Computed values

Sb on S's site in free-standing monolayer 1T-PtS2 / r²SCAN+rVV10 (remark: a lower bound, as the guest's own compounds aren't counted; not checked against measurements) / formation energy when neutral (Pt-rich, with Sb from solid Sb): 0.81 eV / formation energy when neutral (S-rich, with Sb from solid Sb): 1.36 eV
Fe on Te's site in free-standing monolayer 2H-MoTe2 / HSE06 (remark: a hybrid suits the metal reservoir poorly; a lower bound, as the guest's own compounds aren't counted; not checked against measurements) / formation energy when neutral (Mo-rich, with Fe from bcc Fe): 2.15 eV / formation energy when neutral (Te-rich, with Fe from bcc Fe): 2.65 eV
Pb substituting for Se in free-standing monolayer 2H-MoSe₂ / r²SCAN+rVV10 (remark: a lower bound, as the guest's own compounds aren't counted; not checked against measurements) / formation energy when neutral (Mo-rich, with Pb from fcc Pb): 1.52 eV / formation energy when neutral (Se-rich, with Pb from fcc Pb): 2.55 eV
Mn on W's site beside O on Se's site in free-standing monolayer 2H-WSe2 / HSE06 (remark: a hybrid suits the metal reservoir poorly; a lower bound, as the guest's own compounds aren't counted; not checked against measurements) / formation energy when neutral (W-rich, with Mn from α-Mn and O from O2 gas): -0.56 eV / formation energy when neutral (Se-rich, with Mn from α-Mn and O from O2 gas): -1.53 eV
Re substitutional at the In site of freestanding single-layer InSe / HSE06 (remark: a hybrid suits the metal reservoir poorly; a lower bound, as the guest's own compounds aren't counted; not checked against measurements) / formation energy when neutral (In-rich, with Re from hcp Re): 3.92 eV / formation energy when neutral (Se-rich, with Re from hcp Re): 2.63 eV
Nb on W's site beside F on S's site in free-standing monolayer 2H-WS2 / rev-vdW-DF2 (remark: a lower bound, as the guest's own compounds aren't counted; not checked against measurements) / formation energy when neutral (W-rich, with Nb from bcc Nb and F from F2 gas): -3.56 eV / formation energy when neutral (S-rich, with Nb from bcc Nb and F from F2 gas): -4.81 eV
Y on Mo's site beside an adatom of H in free-standing monolayer 2H-MoS2 / HSE06 (remark: the same atoms are lower as another defect; a lower bound, as the guest's own compounds aren't counted; not checked against measurements) / formation energy when neutral (Mo-rich, with Y from hcp Y and H from H2 gas): 1.43 eV / formation energy when neutral (S-rich, with Y from hcp Y and H from H2 gas): -1.50 eV